First-principles data

compound & symmetry & case & functional & result & experiment \\
\hline
trigonal ScYO3 & No. 156 & - & DFT (LDA) & mass density 5.138 g/cc; mean NN distance 2.135 Å; lattice parameter a 3.489 Å; lattice parameter c 5.574 Å; ⟨dNN⟩ (Sc site, 7-fold coordination) 2.240 Å & ScYO3 (perovskite, Pnma): density 4.931 g/cm³ (from unit-cell volume) \\
cubic Sn7C & No. 215 & -1.5% biaxial strain in the (001) plane & DFT-PBE & mass density 5.736 g/cc; mean NN distance 2.521 Å; minimum distance from C to its nearest neighbors 2.318 Å; longest C–X distance (X = first-shell neighbor) 2.318 Å; ε⊥ (normal to the (001) plane) 2.056 % & - \\
hexagonal ScSbSe2Te2 & No. 187 & - & PBE+D3(BJ) & mass density 6.012 g/cc; mean NN distance 2.864 Å; lattice parameter a 3.875 Å; lattice parameter c 12.32 Å; ⟨dNN⟩ (Sb site, 6-fold coordination) 3.029 Å & - \\
FeAl & Pm-3m & -0.8% biaxial strain in the (001) plane & DFT-PBE & mass density 5.839 g/cc; mean NN distance 2.483 Å; minimum distance from Al to its nearest neighbors 2.483 Å; longest Al–X distance (X = first-shell neighbor) 2.483 Å; ε⊥ (normal to the (001) plane) 0.853 % & unstrained FeAl (Pm-3m): density 5.6 g/cm³ \\